First-principles data

## TiMoC (#160), Cr replacing Mo (site 2 of 2), on 1 of 8 sublattice sites
MS-PBEl results
remark: doubtful: it includes the strain energy of another functional's geometry
substitution energy E_sub: 0.67 eV

## Pd₈Au₃ (#12), Li replacing Au (next to 12 Pd), on 1 of 9 sublattice sites
r2SCAN results
substitution energy E_sub: -0.79 eV

## TiIr2Ga (P4/mmm), Sn substituting for Ga, 1 in 8
SevenNet-0 (machine-learned potential) results
substitution energy E_sub: 0.62 eV

## D022 niobium trialuminide, Ni replacing Al (site 1 of 2), on 1 of 27 sublattice sites
HSE06 results
substitution energy E_sub: 1.51 eV

## ilmenite cadmium metastannate (#148), Zn replacing Cd, on 1 of 8 sublattice sites
PBEsol results
substitution energy E_sub: -0.23 eV

## Sr5Ga5Bi (P-6m2), Pb substituting for Bi, 1 in 4
SG4 results
remark: doubtful: it includes the strain energy of another functional's geometry
substitution energy E_sub: 0.56 eV

## NbCo2Cu (Fm-3m), Ag substituting for Cu, 1 in 8
HSE06 results
substitution energy E_sub: 1.20 eV

## dicalcium stannate (Ca₂SnO₄) (#55), Ir replacing Sn, on 1 of 4 sublattice sites
SCAN+rVV10 results
remark: doubtful: it includes the strain energy of another functional's geometry
substitution energy E_sub: 3.60 eV

## nickel monoboride (NiB) (#63), Se replacing B, on 1 of 12 sublattice sites
optB88-vdW results
remark: doubtful: it includes the strain energy of another functional's geometry
substitution energy E_sub: 4.34 eV

## In₆NP₅ (#25), Ge replacing In (site 4 of 4), on 1 of 12 sublattice sites
N12 results
remark: doubtful: it includes the strain energy of another functional's geometry
substitution energy E_sub: 0.56 eV

## Ti₂Pt₉In (#123), W replacing Ti, on 1 of 4 sublattice sites
PET-OMat-S (machine-learned potential) results
substitution energy E_sub: 2.72 eV

## WMo₂Se₂Te₄ (#187), P replacing Te (site 2 of 2), on 1 of 16 sublattice sites
r2SCAN results
remark: doubtful: it includes the strain energy of another functional's geometry
substitution energy E_sub: 0.48 eV

## La₂Pd₂Pb (#127), Pt replacing Pd, on 1 of 12 sublattice sites
HSE06 results
substitution energy E_sub: -0.50 eV

## zirconium tritelluride (ZrTe₃) (#11), Hf replacing Zr, on 1 of 8 sublattice sites
rVV10 results
substitution energy E_sub: 0.39 eV

## Co₃AsO₈ (#166), Te replacing As, on 1 of 4 sublattice sites
r2SCAN results
remark: doubtful
substitution energy E_sub: 0.50 eV

## Ta2TiSiC4 (P3m1), Sc substituting for Ta (site 1 of 2), 1 in 8
AM05 results
remark: doubtful: it includes the strain energy of another functional's geometry
substitution energy E_sub: -0.67 eV